Computed values

Formula & Symmetry & Case & Functional & Remark & Result & expt. \\
\hline
ClKSSr & R3m & - & DFT-r2SCAN & - & E$_{form}$ -2.24 eV/atom & - \\
BaCa2Bi2 & P-3m1 & - & DFT-r2SCAN & - & m$_{h}$* (harmonic average over directions) 0.415 m0; Voigt–Reuss–Hill shear modulus 17.18 GPa; Hill-averaged Young's modulus 43.08 GPa; elastic constant C$_{11}$ 52.09 GPa; elastic constant C$_{12}$ 22.51 GPa & - \\
AlGa$_{5}$P$_{6}$ & P31m & - & DFT-PBEsol & - & cell volume per atom 20.2 A^3/atom & - \\
CdHg$_{2}$MgTe$_{4}$ & P$\bar{4}$2m & - & DFT-HSE06 & - & calculated lowest direct bandgap 1.075 eV & - \\
CoSn$_{4}$ & Ccce & - & DFT-r2SCAN & - & calculated bandgap energy 0.00 eV & - \\
Ba$_{2}$LaNbO$_{6}$ & R$\bar{3}$ & +0.8% biaxial strain in the (0001) plane & GAM & - & average electronic part of the relative permittivity 4.814; mean long-wavelength refractive index 2.194; Δn (n$_{e}$ − n$_{o}$) -0.026 & - \\
Pt2RhCu5 & I4/mmm & - & DFT-PBEsol & - & phonon-limited basal-plane resistivity at 300 K 11.36 μΩ-cm; c-axis electron-phonon resistivity at 300 K 9.103 μΩ-cm; electron-phonon coupling constant λ 0.262; electron mean free path at 300 K 8.748 nm & - \\
AlV$_{2}$ & Cmcm & - & DFT-r2SCAN & - & room-temperature resistivity 65.2 μΩ-cm & - \\
Au$_{2}$SSe$_{3}$SnZn & Cm & - & GW (G0W0 from HSE06) & - & calculated lowest direct bandgap 0.701 eV & - \\
Al$_{3}$GaIn$_{2}$P$_{6}$ & P1 & - & r2SCAN+D3(BJ)-ATM & - & effective mass of electrons 0.35 m0 & - \\
Al$_{2}$Mg$_{6}$N & Fm$\bar{3}$m & - & DFT-HSE06 & - & bulk modulus B$_{0}$ 57 GPa & - \\
Sc2GaAlN4 & P4/mmm & +2.4% biaxial strain in the (001) plane & DFT-PBEsol & - & calculated bandgap energy 0.40 eV & - \\
Al$_{4}$CaMg & F$\bar{4}$3m & - & WC & - & near-Fermi-level density of states (DOS, window half-width ≈ 0.2 eV) 0.443 states/eV per atom & - \\
In5P4As & I-4m2 & - & DFT-PBEsol & - & elastic constant C$_{13}$ 50.77 GPa; elastic constant C$_{33}$ 90.80 GPa; elastic constant C$_{44}$ 41.18 GPa; Poisson's ratio (Voigt–Reuss–Hill average) 0.292; calculated Vickers hardness (empirical relation) 4.689 GPa; polycrystalline P-wave velocity 4.621 km s⁻¹ & - \\
BaHfO$_{8}$Sb$_{2}$ & C2/m & - & DD-r2SCANH & - & calculated bandgap energy 5.94 eV & - \\
BiP$_{4}$Sb$_{3}$Se$_{4}$ & P1 & - & MACE-MPA-0+D3(BJ) (machine-learned potential) & - & Voigt–Reuss–Hill shear modulus 12.25 GPa; Hill-averaged Young's modulus 30.88 GPa; Poisson's ratio (Voigt–Reuss–Hill average) 0.260 & - \\
S$_{4}$Se$_{6}$Sn$_{4}$Ti & P3m1 & - & HSE06+D3(BJ) & - & calculated bandgap energy 0.88 eV & - \\
Ir5Al4Ge & P4/mmm & +2% uniaxial strain along [110], other dimensions held & HISS & - & calculated bandgap energy 0.00 eV & - \\
yttrium sesquiselenide (Y$_{2}$Se$_{3}$) & C2/m & +1.5% biaxial strain in the (001) plane & DFT-HSE06 & - & lattice parameter a 7.202 Å; lattice parameter b 12.46 Å; c 6.984 Å; calculated density 4.678 g/cm³; average distance from each atom to its closest neighbor 2.846 Å; shortest center-to-vertex distance in the Y coordination polyhedron 2.841 Å & unstrained Y2Se3 (Fddd): density = 5.13 g/cm³ \\
Ba$_{3}$S$_{7}$Ti$_{2}$ & I4/mmm & at 1 GPa & optB88-vdW & - & near-Fermi-level density of states (DOS, window half-width ≈ 0.4 eV) 0.240 states/eV per atom & - \\
Ga$_{4}$N$_{5}$Sc & I4/m & - & DFT-HSE06 & - & calculated density 6.691 g/cm³; average distance from each atom to its closest neighbor 2.054 Å; lattice parameter a 6.701 Å; c 4.353 Å; mean distance between the gallium site and the 6 closest atoms 2.127 Å & - \\
AsCaNPt & P4/nmm & - & DFT (LDA) & - & near-Fermi-level density of states (DOS, window half-width ≈ 0.2 eV) 0.413 states/eV per atom & - \\
Ba$_{2}$O$_{4}$V & I4/mmm & - & DFT-HSE06 & - & Voigt–Reuss–Hill shear modulus 53.08 GPa; Hill-averaged Young's modulus 135.1 GPa; elastic constant C$_{11}$ 193.3 GPa; elastic constant C$_{12}$ 60.20 GPa; elastic constant C$_{13}$ 58.95 GPa; elastic constant C$_{33}$ 152.8 GPa & - \\
B$_{4}$P$_{3}$Sb & Amm2 & +1.5% uniaxial strain along [001], other dimensions held & TASK & - & calculated lowest direct bandgap 0.849 eV & - \\
Ba$_{2}$Cl$_{2}$FH & P$\bar{4}$m2 & - & DFT-PBEsol & without LO-TO splitting & ω$_{max}$(Γ) 835 cm^-1 & - \\
Gd$_{3}$OSc & Pm$\bar{3}$m & at 1.5 GPa & DFT-HSE06 & not the ground state; without LO-TO splitting & ω$_{max}$(Γ) 269 cm^-1 & - \\
Zr3S4Te2 & P-3m1 & +0.5% biaxial strain in the (0001) plane & r2SCAN+rVV10 & - & out-of-plane strain normal to (0001) -0.275 % & - \\
LaZrCo2Si2 & P-3m1 & -3% biaxial strain in the (0001) plane & DFT-PBEsol & - & calculated bandgap energy 0.00 eV & - \\
B$_{8}$NbV & C2/m & - & DFT-PBEsol & - & cell volume per atom 8.4 A^3/atom & - \\
zirconium nickel tin (ZrNiSn) & P6$_{3}$mc & - & MACE-MPA-0 (machine-learned potential) & - & Voigt–Reuss–Hill shear modulus 76.02 GPa; Hill-averaged Young's modulus 189.5 GPa; elastic constant C$_{11}$ 242.9 GPa; elastic constant C$_{12}$ 101.9 GPa; elastic constant C$_{13}$ 76.64 GPa; elastic constant C$_{33}$ 159.3 GPa & ZrNiSn (half-Heusler, F-43m): shear modulus = 85 GPa (isotropic polycrystal, printed as c44, RUS), Young's modulus = 214 GPa (polycrystal, PECS sintered, RUS) \\
CaNb2O6 & C2/m & - & DFT-HSE06 & - & calculated lowest direct bandgap 5.245 eV & - \\
C$_{6}$HfSi$_{2}$Ti$_{3}$ & P3m1 & - & PET-MAD-S 1.6+D3(BJ) (machine-learned potential) & - & Voigt–Reuss–Hill shear modulus 71.99 GPa; Hill-averaged Young's modulus 189.1 GPa; elastic constant C$_{11}$ 300.2 GPa; elastic constant C$_{12}$ 106.7 GPa; elastic constant C$_{13}$ 99.76 GPa; elastic constant C$_{33}$ 309.5 GPa & - \\